Computed values

Ge$_2$MgSb$_7$Te$_{14}$ (space group No. 8), two widely spaced dopants; HSE (remark: doubtful: it includes the strain energy of another functional's geometry); pair association energy (negative favors association) 0.070 eV
Hf15Te10Br2 (space group Cm), middle pair; r²SCAN (remark: doubtful); pair association energy (negative favors association) -0.021 eV
As$_3$Ga$_5$P$_2$SbSi (space group No. 8), two widely spaced dopants; optB88-vdW (remark: doubtful: it includes the strain energy of another functional's geometry); pair association energy (negative favors association) -0.083 eV
FO$_{15}$Si$_2$Zr$_6$ (space group No. 1), middle pair; GGA-PBEsol; pair association energy (negative favors association) -0.020 eV